Calculations on PtSr2(201) surface (#62) with r2SCAN meta-GGA yield a surface energy σ of 0.51 J/m2.

Calculations on Sr4ThCO4 (I4/mmm) with r2SCAN+rVV10 yield a crystal density of 6.24 g cm⁻³, an E_coh per atom of 5.79 eV per atom and a DOS(EF) of 0.145 per eV per atom.

Calculations on SeO2 (#4) with r2SCAN+rVV10 yield a bulk modulus B0 of 24 GPa.

With r2SCAN+rVV10, we obtain for Sr12Na4K2O15 (#164) a heat of formation of -2.54 eV per atom.

Experimentally, B2O3 (amorphous, glass) has a bulk modulus of 14.2 GPa (ultrasonic). Calculations on B2O3-I with r2SCAN meta-GGA yield a bulk modulus B0 of 51 GPa.

In experiments on FeO2H (orthorhombic), the density is 4.28 g/cm³. Calculations on FeO2H (#2) with r2SCAN+U yield a crystal density of 4.17 g cm⁻³ and an energy relative to the most stable decomposition products of 70 meV/atom.

With r2SCAN meta-GGA, we obtain for Hf2Po (#12) a crystal density of 11.37 g cm⁻³, an energy relative to the most stable decomposition products of 26 meV/atom, an E_coh per atom of 5.32 eV per atom and a DOS(EF) of 0.62 per eV per atom.

With r2SCAN meta-GGA, we obtain for Ir3Rh2NiW2 (#38) a total magnetic moment per atom of 0.00 Bohr magnetons per atom.

Calculations on Mg10Zn10Ge2Si18AsN39 (P1) with r2SCAN meta-GGA yield an elastic shear modulus of 113 GPa and a Young's modulus of elasticity of 283 GPa.

Calculations on CdHg8PbTl2Rb4S16 (#22) with r2SCAN meta-GGA yield an atomic volume of 29.5 Å3/atom.

As measured, Al2CO (wurtzite, P63mc) has a density of 3.09 g/cm³ (X-ray density). With r2SCAN meta-GGA, we obtain for Al2CO (#33) a crystal density of 3.06 g cm⁻³, an energy relative to the most stable decomposition products of 81 meV/atom and an E_coh per atom of 5.84 eV per atom.

With HSE06 hybrid DFT, we obtain for Ti2MgO3 (#166) a computed electronic band gap of 1.18 eV.

Calculations on WSc3N5 (#148) with r2SCAN meta-GGA yield an atomic volume of 15.9 Å3/atom.

With r2SCAN meta-GGA, we obtain for SnSr4Si3N8 (#1) a heat of formation of -1.11 eV per atom.

With r2SCAN meta-GGA, we obtain for Y3Bi12IrO24 (R-3) an atomic volume of 16.8 Å3/atom.

With r2SCAN meta-GGA, we obtain for ZrGe (#225) a bulk modulus B0 of 116 GPa.

With r2SCAN meta-GGA, we obtain for CoNpC (#131) an atomic volume of 15.7 Å3/atom.

Calculations on GaCd5Cu2S8 (#111) with r2SCAN meta-GGA yield a heat of formation of -0.67 eV per atom.

Calculations on BaGeN2(010) surface (#64) (atoms: as cut) with HSE06, as a correction to r2SCAN+rVV10 yield a HSE06 ionization potential of 2.17 eV and an electron affinity χ calculated with HSE06 of -1.30 eV.

Calculations on RuNiTc2(110) surface (#63) (without spin polarization) with r2SCAN meta-GGA yield a WF of 4.80 eV.

With r2SCAN meta-GGA, we obtain for Ru2Sr7O12 (#55) a heat of formation of -2.48 eV per atom.

Calculations on CuGe7V8O32 (#8) with r2SCAN+U yield a total magnetic moment per atom of 0.00 Bohr magnetons per atom.

With r2SCAN+rVV10, we obtain for SnBi3O7(001) surface (#20) (remark: perhaps lowered by a distortion) a surface energy σ of 0.78 J/m2.

With r2SCAN meta-GGA, we obtain for Al2Pt2Ca (#139) a total magnetic moment per atom of 0.00 Bohr magnetons per atom.

With r2SCAN+rVV10, we obtain for Ni3Ce (#166) (remark: the magnetic order is undecided) a total magnetic moment per atom of 0.02 Bohr magnetons per atom.

With r2SCANh, we obtain for KBaPtInTe4 (I4/mcm) a computed smallest direct gap of 1.69 eV, a computed E_gap with SO coupling of 1.56 eV, a crystal density of 6.27 g cm⁻³ and an energy relative to the most stable decomposition products of 101 meV/atom.

With r2SCAN+rVV10, we obtain for a neutral vacant Se site (Vac_{Se}) in SnCaSe2 (#166) (in the selenium-rich limit) a formation energy of 3.33 eV.

Calculations on Mg replacing Sc (Mg_{Sc}) in WSc6O12 (#148) with r2SCAN, against HSE06's band edges yield a donor ionization energy of 3.69 eV, a depth of the defect's deepest level from the nearer band edge of 0.97 eV and an EA − EV of 0.97 eV.

Calculations on W9Nb4Se26 (#190) with r2SCAN+rVV10 yield an atomic volume of 21.8 Å3/atom.

Calculations on BeB2 (#164) with r2SCAN meta-GGA yield an atomic volume of 7.3 Å3/atom.

Calculations on Cu2Ti5O11 (P-1) with r2SCAN+U yield a crystal density of 3.86 g cm⁻³ and an energy relative to the most stable decomposition products of 66 meV/atom.

Calculations on Re2Ti5O14 (#14) with r2SCAN meta-GGA yield a heat of formation of -2.81 eV per atom.